* Al (Fm-3m), randomly placed interstitial N atoms, 2.9 per 100 lattice sites: PBEsol rms displacement u_rms of atoms from their lattice sites 0.05 Å, largest principal strain against the perfect crystal at equal volume (in any cell, uncertain by up to 2 points) 0.4 %, average number of Al neighbors per interstitial atom 4